{"compound": "Sc2PbS4", "space_group": "Pnma, no. 62", "method": "DFT (PBE)", "E_form [eV/atom]": -1.52}
{"compound": "InGa2N3", "space_group": "P63mc, no. 186", "system": "+2% uniaxial strain along [11-20]", "method": "GFN1-xTB (tight binding)", "strain-induced change in total energy [meV/atom]": 2.022, "applied uniaxial stress (σ > 0 for tension) [GPa]": 2.273}